Crystal & Space group & System & Theory & Remark & Electron affinity (EA) [eV] \\
\hline
Al2 Ca1 Se4 & I422 & (100) surface, film 7.4 angstroms in thickness & mTASK & - & 1.6 \\
Ba2 Bi1 Fe1 O6 & Fm-3m & (110) surface, film 5.8 angstroms in thickness & r2SCAN+rVV10 & not the ground state & 4.3 \\
Al1 Ba1 F1 Si1 & P4/nmm & (101) surface, film 11.5 angstroms in thickness & HSE12+SOC & - & 3.6 \\
orthorhombic perovskite ZnGeO3 & - & (001) surface, film 10.0 angstroms in thickness & PBEsol & - & 5.7 \\
Ag1 Cd2 Ga1 O4 & I-42m & (100) surface, film 10.2 angstroms in thickness & r²SCAN & - & 6.1 \\
Cl2 H2 Mg1 O1 & Pnma & (001) surface, film 11.3 angstroms in thickness & r²SCAN & - & 2.6 \\
Mo1 S1 Se1 & Pmma & two-dimensional structure, 2-layer stack & r2SCAN+D3(BJ) & - & 4.2 \\
Y3ScC2Se2 & P3m1 & (11-20) surface, 5.5 Å film & r2SCAN+D3(BJ)-ATM & - & 3.2 \\